Within transition-state theory on r2SCAN+rVV10, the reaction Hf(NMe2)4 → Hf(NMe2)3* + NMe2* (Hf(NMe2)4 = tetrakis(dimethylamido)hafnium) at a full inhibitor layer of (dimethylamino)dimethyl(3,3,3-trifluoropropyl)silane (bound by SiMe2(C2H4CF3)(NMe2) → SiC6H13NF3* + CH3*; 1.3 per nm²) on bare W(110) slab (10 Pa gas pressure, 1.48 nm² cell) (remark: not checked against measurements; an unconfirmed saddle; the inhibitors move aside, over an unknown barrier; with estimated vibrations) is found to have a base-10 logarithm of the Arrhenius A factor for reaction from the adsorbed precursor state in s⁻¹ at 250 °C of 8.2 and a log10 of the first-order rate constant for reaction of the adsorbed species, in s⁻¹, at 250 °C of 2.1.